Ga<sub>11</sub>Ti<sub>5</sub> in P4mm, point defect Nb<sub>Ti</sub> (site 5 of 5), Nb doping level: 10% by SOGGA → average DOS within approximately ±0.4 eV of the Fermi level 0.406 states/eV per atom